Simulation summary

Compound & Space group & Case & Functional & Remark & Result \\
\hline
Mg1 N2 Zn2 (10-11) & P-3m1 & 12.8 Å thick & GGA-PBEsol & - & electron affinity χ 3.68 eV \\
RhNbSe2Te2 & Pm & sheet, 1 layer & r2SCAN+D3(BJ) & - & formation energy per atom -0.53 eV/atom \\
B19 TiAu & Pmma & - & PBEsol+DMFT & - & maximum PM-phase persistent d-shell moment 0.578 μB; largest instantaneous d-shell magnetic moment 1.742 μB; effective mass enhancement 1.616 \\
C1 Cr1 N1 Nb1 & R3m & - & GGA-PBEsol & - & single-crystal elastic constant C12 171.5 GPa; single-crystal elastic constant C13 170.6 GPa; single-crystal elastic constant C33 412.4 GPa; single-crystal elastic constant C44 125.2 GPa; largest single-site spin moment (m_max) 1.726 μB; ν_H 0.273 \\
As4 Be1 Ge2 Zn1 & C2 & - & GGA-PBEsol & - & formation energy per atom -0.13 eV/atom \\
Fe1 Ni2 Pt2 & R3m & - & r²SCAN & - & a 2.682 Å; c-axis length 31.59 Å; density 14.26 g cm⁻³; mean nearest-neighbour distance 2.562 Å; minimum distance between any two atoms 2.466 Å \\
cuprous hexafluoroantimonate (CuSbF₆) & R-3 & neutral F self-interstitial, 32 atoms/cell & r²SCAN & - & density of states within about 0.4 eV of the Fermi energy 0.259 states/eV per atom; DOS spin polarization near E_F -73.09 %; total spin moment per cell 1.011 μB; largest single-site spin moment (m_max) 0.316 μB \\
LiOsCl6 & C2/m & neutral H interstitial, 32-atom cell, from the pure elements & PET-OMat-S (machine-learned potential) & doubtful: it includes the strain energy of another functional's geometry & defect formation enthalpy ΔH_f -0.49 eV \\
As1 Ca1 N1 & P2₁/m & neutral As vacancy, supercell size: 48 atoms, reference: pure elements & PET-OMat-S (machine-learned potential) & - & defect formation enthalpy ΔH_f 2.62 eV \\
Be1 Cd4 Se5 & I-4 & As atom occupying a Se lattice site (next to 4 Cd), 1 out of 15 & GGA-PBEsol & doubtful: the moment doesn't fit the electron count, so bands are partly filled on this k-mesh & computed largest eigenvalue gap in the neighborhood of the Fermi level 0.800 eV; computed energy separation between the highest filled and lowest empty states 0.000 eV \\
B1 Hf2 Ru6 & Fm-3m & - & vdW-DF2 & - & density of states within about 0.4 eV of the Fermi energy 1.223 states/eV per atom \\
Au1 Co2 Hf2 (100) & P4/mbm & 10.4 Å thick & HSE & - & density of states within about 0.2 eV of the Fermi energy 0.749 states/eV per atom \\
Al1 C2 Hf1 (110) & P4/mmm & 6.8 Å thick & GGA-PBEsol & - & density of states within about 0.2 eV of the Fermi energy 0.619 states/eV per atom \\
Rh5 Ti1 Zn2 (100) & I4/mmm & 7.8 Å thick & GGA-PBEsol & - & specific surface energy 2.38 J/m2 \\
cadmium monoxide (CdO) & Pm-3n & (111) face, 5.4 Å thick & r2SCAN+rVV10 & - & electron affinity χ 4.44 eV \\
Ir1 Rh2 Zn1 (100) & I4/mmm & 3.8 Å thick & r²SCAN & - & mean nearest-neighbour distance 2.547 Å; slab thickness d between the centres of the outermost atoms 2.621 Å; minimum distance between any two atoms 2.521 Å \\